{"formula": "Au2AsP2", "sg": "C2/m", "case": "(111) surface", "xc": "RPBE", "remark": "on (111), next to P", "RPBE dissociative adsorption energy of NH3 (adjacent fragments) [eV]": -0.84}
{"formula": "Y2ZrN3", "sg": "I4/mmm", "case": "(001) surface", "xc": "RPBE", "remark": "on (001), N next to Y, H to N", "RPBE dissociative adsorption energy of NH3 (adjacent fragments) [eV]": -0.08}
{"formula": "(001) Hf3OZr surface", "sg": "C2/m, monoclinic", "xc": "RPBE", "remark": "on (001), N next to Hf, H to Hf and Zr", "RPBE dissociative adsorption energy of NH3 (adjacent fragments) [eV]": -2.34}
{"formula": "(110) GeMn2V surface", "sg": "Fm-3m, cubic", "xc": "RPBE", "remark": "on (110), next to Mn and V", "RPBE dissociative adsorption energy of NH3 (adjacent fragments) [eV]": -1.01}